DFT results

Substitutional magnesium on the indium site (6-fold site) in tetragonal indium sulfide In<sub>3</sub>S<sub>4</sub> in I4<sub>1</sub>/amd (1 in every 12 substituted) was studied in PBEsol, where its ΔE<sub>sub</sub> equals -2.33 eV.
Within AM05, substitutional gold on the zinc site in chalcopyrite As<sub>2</sub>SiZn in I-42d (1 in every 16 substituted) (remark: doubtful: it includes the strain energy of another functional's geometry) is found to have a ΔE<sub>sub</sub> of 1.33 eV.
Substitutional bismuth on the arsenic site in tetragonal barium niobium nickel arsenide BaNbNiAs<sub>2</sub> in I-4m2 (1 in every 10 substituted) was studied in r²SCAN+SOC (remark: doubtful: it includes the strain energy of another functional's geometry), where its ΔE<sub>sub</sub> equals 1.78 eV.
Within r²SCAN, Nb substituting for Ti in MoSi2-type Ti2Pd in I4/mmm (1 in 18) is found to have a ΔE<sub>sub</sub> of 0.57 eV.